formula; space group; system; theory; result
Ga2Si2O7; C2/m, No. 12; -; PBEsol; bulk modulus 185 GPa
Co4RhNiAl6; Imm2, No. 44; uniaxially strained by -0.5% along [001]; r2SCAN; "average DOS within approximately ±0.4 eV of the Fermi level 0.348 states/eV per atom; spin polarization near EF 38.63 %; maximum local spin moment 0.727 Bohr magnetons"
Nb2CrAg; P4/mmm, No. 123; -; PBEsol; heat of formation 0.2 eV per atom
La3Zn2Sn2; Immm, No. 71; -; MS-PBEl; average DOS within approximately ±0.2 eV of the Fermi level 0.789 states/eV per atom